Within r²SCAN, a Zn atom (with a share of the trapped electrons; neighbours O at 1.91, 1.94 and 2.07 Å; nearest metal In at 2.66 Å; 1.99 Å from the defect) at an O vacancy holding one H (charge -1; as H on metal; the missing O was bonded to 1 In and 3 Zn; nearest metals In at 1.6 Å, In at 1.8 Å, Zn at 2.0 Å, Zn at 3.6 Å and In at 3.9 Å) in amorphous InGaZnO4 (cooled at 270 K/ps) (remark: such values missed their lab check; a learned potential made the glass; metals trap two of the electrons, and in HSE06 such forms are almost never as stable as charge +1; includes a lasting rearrangement of the glass; the sign means little, as η is near 1) is found to have a ⁶⁷Zn quadrupolar coupling constant C_Q of 15.9 MHz and a quadrupolar asymmetry parameter ηQ of 1.
Within ωB97X-D3(BJ), the gas-phase protolysis Ir(MeCp)(cod) + CH3OH → Ir(CH3O)(cod) + MeCpH (MeCpH: 1-methylcyclopentadiene, cod: 1,5-cyclooctadiene) is found to have a distance between the Ir and C atoms of the reacting bond in the first reactant of 2.20 angstrom, a Mayer bond order of the first reactant's reacting iridium–carbon bond of 1.95, an atomic charge of Ir in the first reactant from Hirshfeld population analysis of 0.19 e, a H–O bond length (reacting bond, second reactant) of 0.96 angstrom and a BO_Mayer(H–O) of the reacting bond in reactant 2 of 0.98.
The Vac_O–Vac_O center in alpha-quartz SiO₂ [P3₂21, no. 154] (charge +1, spin 1/2, about C1 symmetry, nucleus: O with 2 Si at 1.61 to 1.64 Å, 1.64 Å from the atom with the most spin, the lower in isotropic coupling's size of 2 such) was studied in HSE (remark: this charge is never the stable one), where its isotropic ¹⁷O HFCC equals -20.1 MHz, its anisotropic ¹⁷O hyperfine coupling constant b (A∥ = a + 2b) equals -10.7 MHz, its e²qQ/h for ¹⁷O equals -5.48 MHz, its electric field gradient asymmetry parameter equals 0.23, its spin density integrated over the atom's Voronoi cell equals 0.065 electrons and its s-projected spin magnetization within the atom's PAW sphere equals 0.003 electrons.
The Vac_Si–Vac_Si center in Si-I (charge -1, spin 1/2, about Cs symmetry, nucleus: Si with 3 Si at 2.34 to 2.35 Å, with the most spin) was studied in HSE (remark: the ground state is unsure; may not be the lowest state of this charge; may be spin-contaminated; not the lowest state that a search found; the isotropic part lacks core polarization), where its ²⁹Si A-tensor principal component of least magnitude equals -308 MHz, its ²⁹Si principal hyperfine coupling constant (intermediate in magnitude) equals -309 MHz and its ²⁹Si principal hyperfine coupling constant of largest magnitude equals -442 MHz.